O interstitial near the amorphous HfO2/amorphous In2O3 interface (2.5 Å into the amorphous HfO2 from interface 1, bonded to 2 Hf + 1 O at charge +2, bonded to 3 Hf at charge -2) was studied in HISS (remark: one site in one model; shallow levels aren't counted; includes a wider rearrangement of the stack; the defect moves or rebonds away from this site; its depth differs with its charge), where its stable charge state at the VBM of amorphous In2O3 equals 2 e and its stable charge state at the CBM of amorphous In2O3 equals -2 e.